rock-salt PbSe (space group #225) by SCAN => E<sub>f</sub> -0.6 eV/atom [lab value: formation enthalpy = -24.6 kcal/mol (clausthalite)]
tin cadmium oxide (Sn<sub>3</sub>CdO<sub>4</sub>) (space group #8) by DFT (PBE) (remark: doubtful: it includes the strain energy of another functional's geometry) => E<sub>f</sub> -1.1 eV/atom
BAlPSb (space group #156) by MACE-MPA-0 (machine-learned potential) => E<sub>f</sub> 0.1 eV/atom
scandium aluminum indium nitride (Sc<sub>4</sub>AlInN<sub>6</sub>) (space group #12) by DFT (r2SCAN) => E<sub>f</sub> -1.6 eV/atom
hafnium niobium carbide (HfNb<sub>3</sub>C<sub>4</sub>) (space group #59) by MACE-MPA-0 (machine-learned potential) => E<sub>f</sub> -0.6 eV/atom
copper indium scandium oxide (Cu<sub>2</sub>InScO<sub>4</sub>) (space group #149) by DFT (r2SCAN) (remark: doubtful: it includes the strain energy of another functional's geometry) => E<sub>f</sub> -2.0 eV/atom
thallium gallium sulfide (TlGaS<sub>2</sub>) (space group #187) by PET-OMAD-S+D3(BJ) (machine-learned potential) => E<sub>f</sub> -0.4 eV/atom
Nb4WSi5 (space group R-3m) by DFT (PBEsol) => E<sub>f</sub> -0.1 eV/atom
magnesium zinc oxide (Mg<sub>6</sub>ZnO<sub>7</sub>) (space group #166) by WC (remark: doubtful: it includes the strain energy of another functional's geometry) => E<sub>f</sub> -2.8 eV/atom
vanadium ruthenium silicide (VRuSi) (space group #216) by DFT-LDA => E<sub>f</sub> -0.2 eV/atom
Rb2SnBr4Cl2 (space group I4/mmm) by MACE-MPA-0 (machine-learned potential) => E<sub>f</sub> -1.5 eV/atom
intermetallic LaCu<sub>4</sub>Al<sub>8</sub> (space group #139) by DFT (r2SCAN) => E<sub>f</sub> -0.3 eV/atom
lead mercury selenide (Pb<sub>4</sub>HgSe<sub>5</sub>) (space group #139) by LAK (remark: doubtful: it includes the strain energy of another functional's geometry) => E<sub>f</sub> -0.5 eV/atom
Janus SnSSe by rev-vdW-DF2 => E<sub>f</sub> -0.3 eV/atom
W2MoReTe8 (space group Pm) by DFT-LDA (remark: doubtful: it includes the strain energy of another functional's geometry) => E<sub>f</sub> -0.1 eV/atom
vanadium cobalt germanide (VCo<sub>2</sub>Ge) (space group #225) by DFT (PBE) => E<sub>f</sub> -0.2 eV/atom